Calculated properties

| compound | symmetry | theory | remark | energy relative to the composition-weighted average of SnTe and SrTe in their Fm3̄m forms [meV per atom] |
|---|---|---|---|---|
| SnSrTe₂ | P4/mmm | PBEsol | doubtful: the cell and its end members may not have kept one structure | 42.05 |